DFT results

- anatase-phase TiO₂ in which 3 Ta and 1 Li replace Ti atoms in a cell of 16 formula units, lowest arrangement found, stress-free, space group Pmm2: DFT (PBEsol) (remark: not checked against measurements) lowest non-acoustic phonon frequency at the gamma point (48-atom cell, LO-TO splitting omitted) 41 cm-1, maximum zone-center optical frequency ω_max for the 48-atom cell excluding LO-TO splitting 980 cm-1
- perovskite BaTiO₃ supercell of 8 formula units with 1 Ba replaced by La and another 1 by Li, lowest arrangement found, stress-free, space group P4mm: DFT (PBEsol) (remark: not checked against measurements) lowest non-acoustic phonon frequency at the gamma point (40-atom cell, LO-TO splitting omitted) 38 cm-1, maximum zone-center optical frequency ω_max for the 40-atom cell excluding LO-TO splitting 787 cm-1
- anatase TiO₂ co-doped with 1 Pb substituting for Ti and 2 interstitial H per 16 formula units, lowest arrangement found, stress-free, space group C2: DFT (PBEsol) (remark: not checked against measurements) lowest non-acoustic phonon frequency at the gamma point (50-atom cell, LO-TO splitting omitted) 47 cm-1, maximum zone-center optical frequency ω_max for the 50-atom cell excluding LO-TO splitting 3441 cm-1
- rutile-structured TiO₂ with 1 indium substituted for titanium and 1 interstitially incorporated lithium per 16 formula units, lowest arrangement found, stress-free, space group P1: DFT (PBEsol) (remark: not checked against measurements; the rutile cell can't hold a distortion that may lower it) lowest non-acoustic phonon frequency at the gamma point (49-atom cell, LO-TO splitting omitted) 54 cm-1, maximum zone-center optical frequency ω_max for the 49-atom cell excluding LO-TO splitting 801 cm-1